Calculated properties

| crystal | space group | case | method | remark | result |
|---|---|---|---|---|---|
| Ti3SnO8 | P2 | electrons | r2SCAN with spin–orbit coupling | - | maximum power factor divided by relaxation time at 300 K 6.2 ×10¹⁰ W/(m K² s); maximum power factor divided by relaxation time at 600 K 16 ×10¹⁰ W/(m K² s); maximum power factor divided by relaxation time at 900 K 25 ×10¹⁰ W/(m K² s) |
| Ba<sub>2</sub>CuO<sub>2</sub>Cl | R-3m, no. 166 | conduction electrons | HSE06 with spin–orbit coupling | - | S at carrier concentration 1e+18 cm⁻³ and T = 600 K -713 μV/K; S at carrier concentration 1e+19 cm⁻³ and T = 600 K -515 μV/K; S at carrier concentration 1e+20 cm⁻³ and T = 600 K -318 μV/K; S at carrier concentration 1e+21 cm⁻³ and T = 600 K -130 μV/K |
| YMn3Al4O12 | Im-3 | - | HSE06 hybrid DFT | - | high-frequency relative permittivity 4.31; index of refraction (n) 2.08; birefringence Δn 0.000; reflectivity below the band gap 0.122; electronic polarizability α<sub>e</sub> 23.1 Å³ per formula unit |
| B<sub>6</sub>C | R-3m, no. 166 | 600 K | r2SCAN meta-GGA | - | single-grain lattice thermal conductivity κ<sub>l</sub> (a axis, 100 nm grain) 31 W/m-K; grain-interior phonon thermal conductivity parallel to b at 100 nm grain size 31 W/m-K; c-axis lattice thermal conductivity of a single 100 nm grain 19 W/m-K |
| NaNbSe<sub>2</sub> | P6<sub>3</sub>/mmc, no. 194 | 300 K | r2SCAN meta-GGA | - | median group velocity v<sub>g</sub> of the heat carriers in the most thermally resistive direction 1.2 km s⁻¹; median phonon lifetime (heat-carrying modes, minimum-κ direction) 6.8 ps |
| NiMnP<sub>2</sub>O<sub>7</sub> | C2, no. 5 | 300 K | r2SCAN+U | - | single-grain lattice thermal conductivity κ<sub>l</sub> (a axis, 100 nm grain) 1.5 W/m-K; grain-interior phonon thermal conductivity parallel to b at 100 nm grain size 1.5 W/m-K; c-axis lattice thermal conductivity of a single 100 nm grain 1.9 W/m-K |
| Eu2BN2Br | R-3m | - | r2SCAN meta-GGA | - | average self-force constant of Eu 99 N/m; average self-force constant of B 545 N/m; average self-force constant of N 330 N/m; average self-force constant of Br 43 N/m |
| SrMnOSe | P2<sub>1</sub>/m, no. 11 | 300 K | r2SCAN meta-GGA | - | frequency at 50% cumulative lattice thermal conductivity 45 cm⁻¹; frequency at 90% cumulative lattice thermal conductivity 115 cm⁻¹ |
| ZnGa<sub>2</sub>SeS<sub>3</sub> | P1, no. 1 | - | r2SCAN meta-GGA | signs depend on the cell's orientation | r51 Pockels coefficient -0.31 pm/V; r23 Pockels coefficient 0.22 pm/V; r13 Pockels coefficient -0.20 pm/V; r42 Pockels coefficient 0.15 pm/V; r22 Pockels coefficient 0.13 pm/V; r61 Pockels coefficient 0.10 pm/V |
| cubic PbZrO3 | Pm-3m | electrons | r2SCAN with spin–orbit coupling | - | S at carrier concentration 1e+18 cm⁻³ and T = 600 K -541 μV/K; S at carrier concentration 1e+19 cm⁻³ and T = 600 K -344 μV/K; S at carrier concentration 1e+20 cm⁻³ and T = 600 K -162 μV/K; S at carrier concentration 1e+21 cm⁻³ and T = 600 K -50 μV/K |
| Ho<sub>2</sub>SiO<sub>4</sub>Se | Pbcm, no. 57 | 600 K | r2SCAN meta-GGA | - | frequency at 50% cumulative lattice thermal conductivity for 100 nm grains 68 cm⁻¹; frequency at 90% cumulative lattice thermal conductivity for 100 nm grains 378 cm⁻¹ |
| SrSc<sub>2</sub>Si<sub>3</sub>O<sub>10</sub> | P2<sub>1</sub>/m, no. 11 | - | r2SCAN meta-GGA | - | wavenumber shift per unit pressure of the highest-lying mode 3.6 cm-1/GPa; γ<sub>i</sub> of the highest-frequency mode 0.39; minimum mode Grüneisen parameter for frequencies at or above 50 cm-1 -1.4; modulus of volume elasticity 116 GPa |